DFT results

[mBEEF] Pd2F5 in P-1, triclinic, neutral Pd monovacancy (site 2 of 2), 28-atom host supercell: near-Fermi-level density of states (DOS, window half-width ≈ 0.4 eV) = 0.340 states/eV per atom
[r2SCAN] Ni12Hf2P7 in P-6, hexagonal, Ta dopant on a Hf site (15-fold site), 1 out of 4: near-Fermi-level density of states (DOS, window half-width ≈ 0.4 eV) = 0.430 states/eV per atom